HSE12s+SOC run on FeC6Sn2N6 (P-3), sheet, 2 layers finished: CBM depth below vacuum = 1.43 eV
DFT (PBEsol) run on orthorhombic Be2CdSe3 (Fdd2), (010) face, 11.6 Å film finished: CBM depth below vacuum = 3.34 eV
DFT (PBEsol) run on hexagonal lead(II) selenide (P63/mmc), (11-20) face, 4.2 Å film finished: CBM depth below vacuum = 3.64 eV [experiment: PbSe (Fm-3m): electron affinity 4.2 eV]
BEEF-vdW run on Ag2GeS3 (Imm2), (010) surface, 11.6 Å film finished: CBM depth below vacuum = 5.19 eV
r²SCAN+D3(BJ)-ATM run on orthorhombic Y3Sc2InN6 (Cmmm), (010) face, 7.1 Å film finished: CBM depth below vacuum = 1.86 eV
r²SCAN+D3(BJ)-ATM run on monoclinic CuSn2GaO4 (C2/m), (100) face, 16.9 Å film finished: CBM depth below vacuum = 3.36 eV
HISS run on cubic SrAuP (P213), (001) face, 9.8 Å film finished: CBM depth below vacuum = 3.45 eV
DFT-LDA run on monoclinic In2GaP2As (Cm), (010) face, 8.2 Å film finished: CBM depth below vacuum = 3.96 eV
HSE06 hybrid DFT run on monoclinic Sr5Sn2 (C2/c), (001) face, 4.2 Å film (remark: doubtful: this k-mesh is coarse for a metal) finished: CBM depth below vacuum = 2.02 eV
r²SCAN+D3(BJ) run on monoclinic AsSBr (P21/m), 2D sheet, 3 layers finished: CBM depth below vacuum = 4.83 eV
HISS run on monoclinic ordered In0.4Al0.6P0.8Sb0.2 (Cm), (010) face, 4.1 Å film finished: CBM depth below vacuum = 3.42 eV
TASK run on cubic SrCaSn (F-43m), (110) face, 16.3 Å film finished: CBM depth below vacuum = 1.96 eV